{"formula": "NbMoRu2", "sg": "P4/mmm", "case": "-0.75% isotropic strain within the (100) plane", "xc": "PET-OMAD-S (machine-learned potential)", "energy relative to the unstrained structure [meV per atom]": 2.036, "mean biaxial stress (tension positive) [GPa]": -2.929}
{"formula": "Fe2ZrSi2", "sg": "I4/mmm", "case": "+2.4% biaxial strain in the (001) plane", "xc": "DFT-PBE", "D(E) averaged from about 0.2 eV below to about 0.2 eV above EF [states/eV per atom]": 0.574, "energy relative to the unstrained structure [meV per atom]": 12.68, "mean biaxial stress (tension positive) [GPa]": 6.380}
{"formula": "CdHgZn3S5", "sg": "R3m", "case": "-2.25% isotropic strain within the (11-20) plane", "xc": "DFT (LDA)", "volume per atom [Å³ per atom]": 20.5}
{"formula": "InAl3O6", "sg": "R3", "xc": "DFT-PBEsol", "theoretical lowest direct band-gap energy E_dir [eV]": 3.720}
{"formula": "SnGe3HfSiN8", "sg": "Pm", "xc": "DFT (LDA)", "remark": "doubtful: the differences between the cells may be largely numerical noise or rounding", "effective mass of electrons [m_0]": 0.28}
{"formula": "TaMoSe4", "sg": "P-6m2", "xc": "rev-vdW-DF2", "volume per atom [Å³ per atom]": 21.3}
{"formula": "RuSi2", "sg": "Fm-3m", "xc": "DFT-PBE", "density [g cm⁻³]": 5.681, "⟨dNN⟩ [angstrom]": 2.462, "cell parameter a [angstrom]": 5.686, "mean distance between the ruthenium site and the 8 closest atoms [angstrom]": 2.462}
{"formula": "2H-barium manganite", "sg": "P6_3/mmc", "xc": "rev-vdW-DF2+U", "remark": "not the ground state", "magnetic moment per atom [Bohr magnetons per atom]": 0.60}
{"formula": "TiMoN", "sg": "Imma", "case": "-0.5% uniaxial strain along [010]", "xc": "PW91", "theoretical band gap Eg [eV]": 0.00}
{"formula": "silicon dioxide (SiO2)", "sg": "P6_222", "case": "+2% isotropic strain within the (0001) plane", "xc": "DFT-PBEsol", "strain component in the direction normal to (0001) [%]": -2.449}
{"formula": "Ga4Se3S", "sg": "P-6m2", "xc": "HSE06@PBE", "theoretical lowest direct band-gap energy E_dir [eV]": 1.503}
{"formula": "CdSnSbBi", "sg": "Pmm2", "case": "-3% biaxial strain in the (100) plane", "xc": "DFT (LDA)", "D(E) averaged from about 0.2 eV below to about 0.2 eV above EF [states/eV per atom]": 0.458, "mean Fermi velocity ⟨vF⟩ [10⁵ m/s]": 6.968}